Calculated properties

orthorhombic VNi5Pt6 [Cmmm, no. 65] by r2SCAN → unsigned on-site spin magnetic moment (V, w/ SOC) 0.69 μ_B, unsigned on-site spin magnetic moment (Pt, w/ SOC) 0.23 μ_B, net spin moment μS from a spin-orbit calculation 4.34 μB per formula unit
monoclinic InCrF3 [C2/m, no. 12] by r2SCAN+U+rVV10 → me* (DOS) 2.1 m_0, effective DOS Nc (T = 300 K) 7.8e+19 cm^-3, splitting between the lowest CB and the next like-spin CB 0.03 eV, effective hole mass 1.3 m_0, valence band DOS mass 4.3 m_0, VB effective density of states at 300 K 2.2e+20 cm^-3